We ran DFT (r2SCAN) on K2NaCuF6 in Fm-3m and found that its net magnetic moment μ is 0.20 μ_B/atom.